Calculated properties

Nb3Pt in contact with CdS (0001) | r²SCAN | specific interface energy γi: 0.13 J/m^2
film of NaTl-type LiGa (110) on cubic BP (110) | r²SCAN+rVV10 | closest atomic contact across the interface: 2.15 Å | interface dipole barrier: -1.49 eV
Zn0.9Ga0.1O0.76N0.19 on GaN | r²SCAN (remark: a learned potential made the glass) | insulator mass density ρ: 5.227 g/cm^3 | insulator's high-frequency relative permittivity ε∞: 4.895
Pnma GdScO3(100) on Pnma Bi2S3(100) | r²SCAN+rVV10 | ideal work of separation: 0.68 J/m^2 | closest atomic contact across the interface: 2.38 Å | interface dipole barrier: -0.50 eV